Computed values

GGA-PBEsol predicts that a neutral Ta_V center (site 2 of 2) in Ta₂WV₃C₆ (C2/m, No. 12) (24-atom cell) has an electronic density of states near the Fermi level (within about 0.4 eV) of 0.418 states/eV per atom. r2SCAN meta-GGA predicts that a neutral Vac_Cu center (next to 10 Cu and 2 Mo) in MoCu₅ (R3̄c, No. 167) (36-atom cell) has an electronic density of states near the Fermi level (within about 0.4 eV) of 0.745 states/eV per atom. r2SCAN meta-GGA gives the (0001) surface of Pt2Cu (R-3m) (13.2 Å film) a surface formation energy of 1.02 J m-2. PET-OMAD-S (machine-learned potential) gives a Cu_Zn center in Mg₅AgZn₂ (Fmmm, No. 69) (1 in 8) a substitutional energy of -0.01 eV. r²SCAN+D4 gives a LiO(112̄0) slab (P6̄m2, No. 187) (9.3 Å film) an ionisation energy of 4.07 eV. HSE06 hybrid DFT predicts that a quartz-type GeO₂(101̄1) slab (3.4 Å film) has an average distance from each atom to its closest neighbor of 1.851 Å, a film thickness measured between the outermost atomic centers of 1.244 Å and a minimum interatomic distance of 1.851 Å. DFT-LDA predicts that a Cd_Fe center (next to 8 Fe) in D03 Fe₃Si (1 in 24) (remark: doubtful) has a total magnetization of the cell of 34.43 μB. r2SCAN meta-GGA predicts that Te substituting for Cl in K4AuCl3 (Pm-3m) (1 in 12) has a total magnetization of the cell of 1 μB. WC predicts that an InAl₄PSb₄(1 0 0) slab (I4̄, No. 82) (4.8 Å film) (remark: doubtful: it includes the strain energy of another functional's geometry) has a surface formation energy of 0.92 J m-2. HSE12s gives a TiPdP(0 0 1) slab (Pnma, No. 62) (7.3 Å film) an electronic density of states near the Fermi level (within about 0.2 eV) of 0.470 states/eV per atom. r2SCAN meta-GGA predicts that a Pt_Fe center (next to 4 Fe and 4 Ga) in Fe₃Co₃Ga₂ (Pmmm, No. 47) (8.33% Pt) has a cell parameter a of 4.001 Å, a lattice parameter b of 4.025 Å, a length of lattice vector c of 5.910 Å, a mean dopant-site bond length (CN = 8) of 2.561 Å and a relative change in volume per atom of 1.283 %. r²SCAN+rVV10 gives Pb₂Sn₂Se₃Te (Amm2, No. 38) an E_f of -0.51 eV atom⁻¹.